Calculated properties

compound; space group; theory; volume after relaxation with a machine-learning interatomic potential instead of DFT [Å^3/atom]; E_f (MLIP energy and geometry, not DFT-relaxed) [eV atom⁻¹]; MLIP energy above competing phases (MLIP-relaxed structure, no DFT relaxation) [meV atom⁻¹]
Li3WO5H; P-1; a learned potential, on a structure that the potential relaxed and DFT didn't; 9.49; -2.185; 35
lanthanum orthoantimonate; P2₁/c; a learned potential, on a structure that the potential relaxed and DFT didn't; 14.44; -2.680; -45